DFT results

At the transition-state theory on r2SCAN+rVV10 level, a lone Ru adatom on the Pd-alloyed Cu(100) surface, with Pd in 25% of top-layer sites (remark: not checked against measurements; the added element's arrangement is assumed) shows a Γ_hop per path in the easiest direction at 25 °C of 0.13 s⁻¹, a Γ_hop per path in the easiest direction at 100 °C of 70 s⁻¹, a Γ_hop per path in the easiest direction at 250 °C of 88000 s⁻¹ and a Γ_hop per path in the easiest direction at 400 °C of 4.6e+06 s⁻¹.

At the transition-state theory on CCSD(T)//PBE0-D3(BJ) with Lindemann falloff level, the gas-phase reaction tmeda → CH3N(CH3)CHCH2 + HN(CH3)2 (tmeda: tetramethylethylenediamine) (remark: the same calculation in ωB97M-V missed its lab check on main-group rates) shows a log10 of the rate constant in s⁻¹ at 300 °C in 100 Pa of N2 of -10.1.

According to ωB97M-V//ωB97X-D3(BJ), the unimolecular decomposition of CH2BrI(g) to CHBrI(g) and H(g) (remark: not checked against measurements) has a dissociation energy at 0 K of 4.11 eV.

According to transition-state theory on HSE06-D3(BJ)//r2SCAN+rVV10, bis(ethylcyclopentadienyl)ruthenium adsorbed on a full inhibitor layer of butylphosphonic acid (bound by BuPO3H2 + OH* → PC4H10O3* + H2O; 4.7 per nm²) on a-Ta2O5 slab with 4.7 surface OH per nm² (surface cell area 1.27 nm²) (remark: not checked against measurements; one patch of a glass that a learned potential made; the slab has a lower form; with estimated vibrations) has a molecular desorption activation energy from the local Arrhenius slope at 250 °C of 0.57 eV, a log10 of the rate constant for non-dissociative desorption in s⁻¹ at 150 °C of 11.4 and a log10 of the rate constant for non-dissociative desorption in s⁻¹ at 250 °C of 12.7.

At the LAK on r2SCAN geometries level, a Zn atom (neighbours O at 1.96, 1.96, 2.02 and 2.06 Å; nearest metal Zn at 2.79 Å; 4.03 Å from the defect) at an O vacancy (charge +1; the missing O was bonded to 2 Ga and 1 Zn; nearest metals Zn at 1.8 Å, Ga at 1.9 Å, Ga at 2.3 Å, Zn at 2.8 Å and Ga at 3.4 Å) in non-crystalline Ga-Zn oxide of metal composition Ga:Zn = 1:2 (remark: not checked against measurements; a learned potential made the glass; it may ionize in a larger cell; the isotropic part lacks core polarization; this form is never the stable one in HSE06) shows a Fermi contact term a_iso for ⁶⁷Zn of 19.2 MHz, a principal value of A(⁶⁷Zn) with the smallest magnitude of 17.9 MHz, a ⁶⁷Zn HFC tensor principal value of intermediate magnitude of 18.9 MHz and a largest-magnitude ⁶⁷Zn A-tensor principal component of 20.7 MHz.

According to RPBE//rev-vdW-DF2, SiBr3Cl* → SiBr2Cl* + Br* on the Si-terminated NbSi2(10-12) surface (remark: not checked against measurements) has a Δ_rE for separately adsorbed species of -0.94 eV.

According to r2SCAN meta-GGA, a-In-Ga-Zn-O with an In:Ga:Zn atomic ratio of 5:1:3 (remark: a learned potential made the glass) has a mean In–O bond length, d(In–O) of 2.184 angstrom, a mean Ga–O bond length, d(Ga–O) of 1.882 angstrom, a mean Zn–O bond length, d(Zn–O) of 2.014 angstrom, a mean CN(In) of 5.53, a mean CN(Ga) of 4.27 and a mean CN(Zn) of 4.24.

According to transition-state theory on optB88-vdW//r2SCAN+rVV10, the reaction O-H* + Hf(MeCp)2Me2 → O-Hf(MeCp)2Me* + CH4 (Hf(MeCp)2Me2 = dimethylbis(methylcyclopentadienyl)hafnium) on β-Si3N4(0001) with 6.0 × 10¹⁴ cm⁻² OH and 6.0 × 10¹⁴ cm⁻² NH (supercell area 1.50 nm², p_gas = 10 Pa) (remark: not checked against measurements; the slab has a lower form) has an Arrhenius desorption energy E_des of the gaseous product, T = 250 °C of 0.11 eV and a log10(k_des/s⁻¹) of the gaseous product at 250 °C of 11.8.

At the ωB97M-V//ωB97X-D3(BJ) level, the gas-phase dissociative ionization e⁻ + GeMe(SiH3) → Ge(SiH3) + CH3⁺ + 2 e⁻ (remark: not checked against measurements) shows a thermochemical reaction threshold ΔE(0 K) of 12.39 eV.

According to ωB97X-D3(BJ), gaseous IrO2Br (name: bromodioxoiridium) has a harmonic frequency ω_1 (of 6 modes, lowest first) of 157 cm-1, a harmonic frequency ω_2 (of 6 modes, lowest first) of 216 cm-1, a harmonic frequency ω_3 (of 6 modes, lowest first) of 261 cm-1, a harmonic frequency ω_4 (of 6 modes, lowest first) of 314 cm-1, a harmonic frequency ω_5 (of 6 modes, lowest first) of 1045 cm-1 and a harmonic frequency ω_6 (of 6 modes, lowest first) of 1102 cm-1.

According to r2SCAN on r2SCAN+rVV10 geometries, an O atom (bonded to H and Si) of gaseous silanol (SiH3(OH)) (in the isolated-molecule limit) has a ground-state Bader charge of O of -1.44 e and a Bader charge on O in the core-hole state, including the charge of the hole of -0.83 e.

At the harmonic transition-state theory on r2SCAN+rVV10//rev-vdW-DF2 level, the reaction CH2COH* → CH2CO* + H* on Ir(111) (remark: the same calculation in rev-vdW-DF2 missed its lab check on barriers) shows a log10 k_fwd (s⁻¹) at 200 °C of 7.5, a log10 k_fwd (s⁻¹) at 300 °C of 8.5, a log10 k_fwd (s⁻¹) at 400 °C of 9.1 and a log10 of the reverse rate constant in s⁻¹ at 300 °C, per site at unit coverages of 6.1.